| crystal | space group | method | computed band gap E<sub>g</sub> [eV] |
|---|---|---|---|
| AlHfN<sub>2</sub> | P4/mmm | r2SCAN meta-GGA | 0.00 |
| Na<sub>2</sub>BeCl<sub>4</sub> (sodium tetrachloroberyllate) | Pnma | HSE06 hybrid DFT | 7.00 |
| LiSrN | P4<sub>2</sub>/mmc | r2SCAN meta-GGA | 0.62 |
| Cd<sub>2</sub>ZnS<sub>3</sub> | Cmc2<sub>1</sub> | HSE06 hybrid DFT | 2.50 |